crystal  case  functional  remark  result
reaction Ru(dmbd)* → Ru* + dmbd* on Ru(0001)  dmbd: 2,3-dimethylbutadiene  r2SCAN+rVV10//rev-vdW-DF2  this method puts whole depositions too far uphill  reaction energy with each species adsorbed separately -0.24 eV
reaction of adsorbed HF with adsorbed O to form adsorbed OH and adsorbed F on molybdenum (321)  -  optB88-vdW//rev-vdW-DF2  not checked against measurements  reaction energy with each species adsorbed separately -1.42 eV
SiO2 (amorphous, dried, strained exposed Si, 1.4 free OH/nm²)  reaction O-H* + GeCl4 → O-GeCl3* + HCl, 1.45 nm² cell  rev-vdW-DF2//r2SCAN+rVV10  not checked against measurements; one patch of a glass that a learned potential made; the slab has a lower form  E(adsorbed products) − E(separated reactants) -0.26 eV; ΔE_rxn (separated reactants → separated products) 0.00 eV; E_des of the gaseous product 0.26 eV